indium gallium nitride (InGaN2) [Cm, no. 8] by PET-MAD-S 1.6+D3(BJ) (machine-learned potential) → heat of formation -0.39 eV atom⁻¹
hafnium zirconium nitride (Hf3ZrN4) [Imm2, no. 44] by r²SCAN (remark: doubtful: it includes the strain energy of another functional's geometry) → heat of formation -1.95 eV atom⁻¹
Au2CuSn3 intermetallic [P-31m, no. 162] by PBE → heat of formation -0.13 eV atom⁻¹
Pt2GeSi [P2_1/m, no. 11] by LDA (remark: doubtful: it includes the strain energy of another functional's geometry) → heat of formation -0.59 eV atom⁻¹
Ag4Pb2SiGeS8 [C2] by MACE-MPA-0 (machine-learned potential) → heat of formation -0.26 eV atom⁻¹
titanium hafnium niobium oxide (TiHf2NbO8) [C2/m, no. 12] by MACE-MPA-0 (machine-learned potential) → heat of formation -3.28 eV atom⁻¹
Ga2TeSSe [Cc, no. 9] by r²SCAN+D4 (remark: doubtful: it includes the strain energy of another functional's geometry) → heat of formation -0.61 eV atom⁻¹
HfSn2S5Se [Cm] by PET-OMat-S+D3(BJ) (machine-learned potential) → heat of formation -0.84 eV atom⁻¹